Simulation summary

According to rev-vdW-DF2, L12 TiPt3 [No. 221] (remark: doubtful: the average over energy may be far from the value at the Fermi level itself, and can even change the other way) has a near-Fermi-level density of states (DOS, window half-width ≈ 0.4 eV) of 0.799 states/eV per atom.